Calculated properties

## 4H-SiC, carbon-site vacancy complexed with interstitial hydrogen, at the h site of C, total magnetic moment 1 μ_B for q = +2 and 0 μ_B for q = +1, metastable configuration for q = +1
HSE06 results
remark: one charge is never the lowest (negative U); such values missed their lab check
emission width at 0 K (electron capture at charge +2): 0.38 eV

## oxygen-vacancy–fluorine complex near the interface of an amorphous Al₂O₃ film on amorphous SiO₂, depth in a-Al₂O₃ = 5.2 Å, relative to interface 1
r²SCAN results
remark: one site in one model; includes a wider rearrangement of the stack; not checked against measurements
binding energy (positive if bound) relative to a free F atom (charge +1 before and after): 7.83 eV

## unsupported (-111) nanosheet comprising 6 cationic layers of m-ZrO₂ (P21/c), 2 H₂O on each face, 2 Y_Zr + 1 V_O per 44 Å² cell, dopants mid-film
one-shot HSE06 on r2SCAN+rVV10 orbitals and geometries results
remark: not checked against measurements; sensitive to the arrangement of H; the k-mesh can miss a band edge
ionisation energy (face with the higher vacuum level): 7.40 eV
ionisation energy (face with the lower vacuum level): 6.96 eV
electron affinity (face with the higher vacuum level): 2.35 eV
electron affinity (face with the lower vacuum level): 1.91 eV
calculated band gap (counting any surface states): 5.05 eV

## beta-Ga2O3 [C2/m], Zn on Ga's site next to Zr on Ga's site, in its lowest form at each charge
HSE06 results
remark: the supercell may bias an open shell's anisotropy; not checked against measurements
change in formation energy at a hydrostatic volume change of -1.5% (charge +1, Fermi level at the valence band top): 208 meV
change in formation energy at a hydrostatic volume change of +1.5% (charge +1, Fermi level at the valence band top): -206 meV
change in formation energy at -2% biaxial strain in the (001) plane (charge +1, Fermi level at the valence band top): 466 meV
change in formation energy at +2% biaxial strain in the (001) plane (charge +1, Fermi level at the valence band top): -411 meV
change in formation energy at -1% strain under uniaxial stress along [100] (charge +1, Fermi level at the valence band top): 76 meV
change in formation energy at +1% strain under uniaxial stress along [100] (charge +1, Fermi level at the valence band top): -75 meV

## non-crystalline In–Ga–Zn oxide with [In]:[Ga]:[Zn] = 1:3:2, O atom (neighbours Ga at 1.84 Å (which has 4 O), Zn at 1.90 Å (4 O), Zn at 1.91 Å (4 O); 3.25 Å from the defect) at an O vacancy (charge 0; the missing O was bonded to 2 In and 1 Ga; nearest metals In at 1.3 Å, In at 1.8 Å, Ga at 2.9 Å, Zn at 3.3 Å and Zn at 3.5 Å)
r2SCAN ΔSCF results
remark: not checked against measurements; a learned potential made the glass
core-level O 1s binding-energy shift (relative to its element's mean in the defect-free film): -0.09 eV

## antipolar orthorhombic (Pbca) ZrO₂ with La on 6.25% of cation sites, compensating vacancies on 1.56% and uncompensated vacancies on 3.12% of O sites, fully relaxed, single Zr₃₀La₂O₆₁ SQS
r²SCAN results
remark: not checked against measurements
shortest edge of the pseudocubic cell: 5.063 Å
middle edge of the pseudocubic cell: 5.130 Å
longest edge of the pseudocubic cell: 5.295 Å

## surface obtained by adding 9.1 F atoms per nm² to bare Cu(111), recoil ejection of F from the surface, outermost F atom with 3 F-Cu bonds to the surface, recoil along the outward surface normal, 0.66 nm² cell, 0 K
PBEsol on r2SCAN geometries results
remark: the same calculation in r2SCAN missed its lab check on differences between elements' cohesive energies
frozen-atom removal energy (to take neutral F far away with every atom frozen): 4.03 eV

## AlSb [F-43m], Pd on Al's site
HSE06 results
remark: a charge may not be stable
lowest stable charge: -3 e

## reaction Al(CH3CH(CH2)CH3)2(acac)* → Al(CH3CH(CH2)CH3)(acac)* + CH3CH(CH2)CH3* on Al/Cu-terminated η2-CuAl(001) (axes b < c < a), acac: acetylacetonate
harmonic transition-state theory on RPBE//rev-vdW-DF2 results
log10 of the forward rate constant in s⁻¹ (200 °C): 7.0
log10 of the forward rate constant in s⁻¹ (300 °C): 8.0
log10 of the forward rate constant in s⁻¹ (400 °C): 8.7
log10 of the backward rate constant in s⁻¹ (300 °C, per site at unit coverages): 1.2
log10 of the reaction probability per collision from the gas (300 °C): -11.7

## non-crystalline In–Ga–Zn oxide with [In]:[Ga]:[Zn] = 1:4:1, Ga atom (bonded to 4 O; 3.65 Å from the defect) at an O vacancy holding two H (charge 0; as two H on metals; the missing O was bonded to 3 Ga; nearest metals Ga at 2.1 Å, Ga at 2.3 Å, Ga at 2.9 Å, Zn at 3.0 Å and Ga at 3.2 Å)
LAK on r2SCAN geometries results
remark: such values missed their lab check; a learned potential made the glass; includes a lasting rearrangement of the glass
quadrupole coupling C_Q of ⁷¹Ga: -18.9 MHz

## amorphous In-Ga-O with In:Ga = 1:2, O atom (bonded to 3 In and 1 Ga; 3.48 Å from the defect) at an O vacancy with one H 2.7 Å away (charge -1; as H on metal; the missing O was bonded to 1 In and 2 Ga; the metals nearest to the vacant site are Ga at 0.8 Å, In at 2.3 Å, Ga at 2.8 Å, Ga at 3.2 Å and Ga at 3.5 Å)
r²SCAN results
remark: such values missed their lab check; a learned potential made the glass; metals trap two of the electrons, and in HSE06 such forms are almost never as stable as charge +1
quadrupole coupling C_Q of ¹⁷O: 2.13 MHz
field-gradient asymmetry η: 0.56

## Si₂H₆(ads) → 2 SiH₃(ads) on CoSi₂(111) (Si-terminated) with a preadsorbed Cl coverage of 9.9 nm⁻², in-plane cell area 1.12 nm²
optB88-vdW//rev-vdW-DF2 results
remark: the same calculation in rev-vdW-DF2 missed its lab check on clean surfaces' barriers; the layer has a lower arrangement that the search missed; the surface itself rearranges; the layer rearranges into a higher form than its reference, and a lower one may exist; may include a further rebuilding of the surface; no saddle, and the path may rise further
energy of the proposed path's top relative to the gas-phase reactant: 3.83 eV

## rutile TiO2 with 1 Zn for Ti and 2 interstitial H in 16 formula units, lowest arrangement found, stress-free, space group P-1, the ideal rutile cell's axes a ≤ b
r2SCAN+rVV10 results
remark: not checked against measurements; the rutile cell can't hold a distortion that may lower it
lattice constant a: 4.549 Å
lattice constant b: 4.675 Å
lattice constant c: 2.957 Å
volume per formula unit: 31.43 Å³
largest deviation of a cell angle from 90°: 0.6 degrees

## interstitial H in amorphous In-Zn oxide (In:Zn = 2:1), 168-atom sample no. 2
HSE06 + transition-state theory with r2SCAN prefactors results
remark: a learned potential made the glass; the activation energy is too high, to judge by measurements
log10 of the diffusivity's Arrhenius prefactor in cm²/s (charge +1, 100 to 400 °C): -0.5

## decomposition of adsorbed Zn(C₂H₅)₂ to adsorbed Zn(C₂H₅) and adsorbed C₂H₅ on the Co(0001) surface
optB88-vdW//rev-vdW-DF2 results
remark: the same calculation in rev-vdW-DF2 missed its lab check; it probably has a faster way to split; no saddle, as the path falls straight to the products; a reactant or product has no intact minimum
energy of the proposed path's top relative to the gas-phase reactant: -0.80 eV

## InAs [F-43m], in compression along [100], other stresses relaxed
r²SCAN results
transverse strain (along [010], at 24% compressive strain): 10.1 %
transverse strain (along [010], at 26% compressive strain): 11.0 %
transverse strain (along [010], at 28% compressive strain): 11.9 %
transverse strain (along [010], at 30% compressive strain): 12.8 %

## non-crystalline In–Ga–Zn oxide with [In]:[Ga]:[Zn] = 1:2:1, O atom (bonded to 1 In, 1 Ga and 1 Zn; to 1 In and 2 Ga without the defect; 3.28 Å from the defect) at interstitial H (charge -1; as a hydroxyl; nearest metals Ga at 2.4 Å, Ga at 2.5 Å, In at 3.1 Å, Ga at 3.3 Å and Ga at 3.3 Å)
LAK on r2SCAN geometries results
remark: such values missed their lab check; a learned potential made the glass; metals trap two of the electrons, and in HSE06 such forms are almost never as stable as charge +1; includes a lasting rearrangement of the glass
quadrupole coupling C_Q of ¹⁷O: 3.96 MHz

## α-cristobalite SiO₂(101) surface with a single-silanol density of 4.9 nm⁻², reaction O-Sb(OEt)2* → O-Sb(OH)(OEt)* + CH2=CH2 (alkene elimination; following O-H* + Sb(OEt)3 → O-Sb(OEt)2* + EtOH; the grafted Sb is bonded to one O of the surface), A = 1.63 nm² per surface cell
transition-state theory on rev-vdW-DF2//r2SCAN+rVV10 results
remark: not checked against measurements
log10 of the rate constant of crossing the barrier in s⁻¹ (100 °C): -12.2
log10 of the rate constant of crossing the barrier in s⁻¹ (200 °C): -6.9
log10 of the rate constant of crossing the barrier in s⁻¹ (300 °C): -3.4
log10 of the rate constant of crossing the barrier in s⁻¹ (400 °C): -0.9

## non-crystalline In–Ga–Zn oxide with [In]:[Ga]:[Zn] = 1:1:2, O atom (bonded to 1 In, 1 Ga and 3 Zn; to 1 In, 1 Ga and 2 Zn without the defect; 3.19 Å from the defect) at an O vacancy (charge +2; the missing O was bonded to 4 In; nearest metals In at 2.3 Å, In at 2.4 Å, In at 2.4 Å, Zn at 2.8 Å and In at 3.3 Å)
r²SCAN results
remark: such values missed their lab check; a learned potential made the glass; includes a lasting rearrangement of the glass
quadrupole coupling C_Q of ¹⁷O: 2.89 MHz
field-gradient asymmetry η: 0.81

## outward diffusion of N at the Al-terminated RuAl(100) surface, the most weakly bound atom of an adsorbed layer of 5.6 N atoms/nm² (4 per cell), with the others left on the surface, from its most stable site 2.15 to 4.3 Å deep to that up to 2.15 Å deep
BEEF-vdW on rescaled rev-vdW-DF2 geometries results
remark: not checked against measurements
overall barrier (without zero-point energy): 1.72 eV

## orthorhombic RhSi [#62], cobalt diffusing by the vacancy mechanism, Rh-substitutional, in a pair with V_Rh, axes chosen so that c > a > b
RPBE on r2SCAN geometries results
remark: the same calculation in r2SCAN missed its lab check; an upper bound
activation energy of diffusion at a fixed vacancy concentration: 2.62 eV

## the aqueous equilibrium [Mn(H2O)6]³⁺ + C2H4NO2⁻ ⇌ [Mn(C2H5NO2)(OH)(H2O)4]²⁺ + H2O, ligand, in any protonation state: glycinate
ωB97M-V/SMD//B3LYP-D4 with no outer waters results
remark: this method missed its lab check; the method's mean absolute error on like measurements is 9.3 log units
log10 of the binding constant at 25 °C: 29.9
standard Gibbs energy of reaction at 25 °C: -170.5 kJ/mol

## B3-type Al₀.₆₇Sc₀.₃₃N with cation-site occupancies of 2.08% Zn and 2.08% Si, fully relaxed, single Al₃₀Sc₁₆SiZnN₄₈ SQS
HSE06 on r2SCAN+rVV10 geometries results
remark: this method missed its lab check
calculated band gap (counting any defect levels): 3.53 eV

## near-interface V_N, SiO₂ on the polar faces of GaN, depth 3.9 Å in the GaN, Ga-polar (0001) face against SiO₂, interface 1
HSE06 results
remark: one site in one model; this method missed its lab check
transition level above valence band of GaN (+3/+1): 0.52 eV
transition level above valence band of GaN (+1/0): 2.89 eV
transition level above valence band of GaN (0/-1): 2.94 eV